First-principles data

crystal & space group & method & remark & result \\
\hline
ZnBeO$_{2}$ & Ia$\bar{3}$d, #230 & r2SCAN & - & cell volume per atom 10.8 Å³ per atom \\
Ba$_{3}$Ca$_{4}$H$_{12}$BrCl & P$\bar{6}$, #174 & r2SCAN & - & computed E$_{g}$ 3.57 eV \\
Mn$_{5}$Sc$_{3}$Ti$_{4}$O$_{16}$ & P2/m, #10 & r2SCAN & - & compression modulus 160 GPa \\
Ni3AuN & #221 & OFR2 & the magnetic order is undecided & maximum local magnetic moment 0.18 μ_B; saturation magnetization 0.13 T; magnitude of the spin polarisation P at the Fermi energy 28 %; min(E$_{non}$-FM) − E$_{FM}$ 3 meV per magnetic atom \\